Computed values

We ran PBE on trigonal La₂GeCl₂ [P3̄m1, no. 164] and found that its magnetic moment per atom is 0.00 μB per atom.
We ran r2SCAN on CrS [P42/mmc] and found that its magnetic moment per atom is 0.00 μB per atom.